## Pd2GeSi [Pmn21]
DFT-PBEsol results
formation energy: -0.6 eV/atom

## Y<sub>6</sub>AlGaC<sub>2</sub> [Fm-3m, cubic], superlattice with 1/1 periodicity
DFT-PBEsol results
volume: 22 Å³/atom

## Y<sub>3</sub>GaC [Pm-3m, cubic]
optB88-vdW results
volume: 23 Å³/atom

## ZrTiGe<sub>2</sub> [Amm2, orthorhombic]
DFT (LDA) results
theoretical band gap: 0.0 eV